Simulation summary

Calculations on Nb(110) on N-ended Ta2N(11−21) (ε-Fe2N structure) with r2SCAN+rVV10 yield a reversible work per unit area to separate the interface into two free surfaces of 3.89 J m⁻², a work of adhesion (capped at twice the metal surface energy) of 3.89 J m⁻², a wetting angle of 55.2 ° and an equilibrium interface separation d_eq of 1.32 angstrom.
Calculations on a hexagonal CdSe(11-20)/cubic Na2Se(110) junction, fit 3 with r2SCAN+rVV10 yield a work per unit area to separate the interface into two free surfaces of 0.401 J m⁻², a shortest interatomic distance across the interface of 2.67 angstrom and an interface dipole Δ of 0.930 eV.
With r2SCAN+rVV10, we obtain for a 1T-PdTe2(0001)/cubic BaSnO3(100) junction (remark: this method failed a lab check: work of separation) a work per unit area to separate the interface into two free surfaces of 0.541 J m⁻².
With r2SCAN meta-GGA, we obtain for the PtRh/Al2O3 interface (remark: a learned potential made the glass) a Φ_m,vac (separated metal slab) of 5.05 eV and an unrelaxed W_sep of 1.22 J m⁻².
Calculations on Fm-3m CaS(100) on P-4m2 Ga2AsP(001) [zincblende (100)] with r2SCAN+rVV10 with HSE06 band edges yield a valence band offset (CaS relative to Ga2AsP) of -1.69 eV and a conduction band offset (CaS relative to Ga2AsP) of -0.0540 eV.
Calculations on P21/m HfTe3(001) on P-3m1 BaMg2P2(0001) with r2SCAN+rVV10 with HSE06 band edges (remark: this method failed a lab check: a barrier's change between two metals on one substrate) yield an E_c − E_F at the interface of 1.56 eV and an E_F − E_v at the interface of 0.201 eV.
Calculations on orthorhombic SrRuO3(100)/antifluorite K2Te(110) with r2SCAN+rVV10 with HSE06 band edges (remark: this method failed a lab check: a barrier's change between two metals on one substrate) yield an E_c − E_F at the interface of 1.39 eV and an E_F − E_v at the interface of 1.39 eV.
Calculations on the hexagonal ZrTi2W2AlC4(10-13) surface (P6_3/mmc) with r2SCAN meta-GGA yield a surface energy γ of 2.5 J m⁻².
With r2SCAN with HSE06 band edges, we obtain for ErAs on an InAs(100) substrate (remark: this method failed a lab check: a barrier's change between two contacts on one III–V crystal; this method failed a lab check: a barrier's change between two nitrides or other such compounds on Si or Ge; 4f levels left out) an E_c − E_F at the interface of -0.121 eV and an E_F − E_v at the interface of 0.370 eV.
With r2SCAN+rVV10, we obtain for P63/mmc Sr(10-11) on Cmce CoGe2(110) a work per unit area to separate the interface into two free surfaces of 2.15 J m⁻², a shortest interatomic distance across the interface of 2.99 angstrom and a contact potential difference Φ(Sr) − Φ(CoGe2) of -2.12 eV.
Calculations on cubic HgGa2O4 (Fd-3m) with r2SCAN+rVV10 yield a formation energy per atom of -1.6 eV atom⁻¹.
Calculations on a tetragonal Nb5Se4(110)/tetragonal AgInSe2(110) junction with r2SCAN+rVV10 yield a shortest interatomic distance across the interface of 2.68 angstrom and an interface dipole Δ of -1.22 eV.
Calculations on P63/mmc BN(0001) on Pn-3m Cu2O(110) with r2SCAN+rVV10 with HSE06 band edges yield a valence band offset (BN relative to Cu2O) of -2.41 eV and a conduction band offset (BN relative to Cu2O) of 1.16 eV.
Calculations on P-3m1 ZrSe2(0001) on P-3m1 HfSe2(0001) with r2SCAN+rVV10 with HSE06 band edges yield a valence band offset (ZrSe2 relative to HfSe2) of 0.00211 eV and a conduction band offset (ZrSe2 relative to HfSe2) of -0.151 eV.
Calculations on amorphous Ba0.5Ti0.5O0.91N0.39 on 4H-SiC with r2SCAN with hybrid band edges (remark: a learned potential made the glass; this method failed a lab check: barrier for electrons) yield a CBO (Ba0.5Ti0.5O0.91N0.39 relative to 4H-SiC) of 0.349 eV.
Calculations on Fm-3m CaO(100) on P63/mmc InGaO3(0001), fit 2 with r2SCAN+rVV10 with HSE06 band edges yield a valence band offset (CaO relative to InGaO3) of 1.93 eV and a conduction band offset (CaO relative to InGaO3) of 3.95 eV.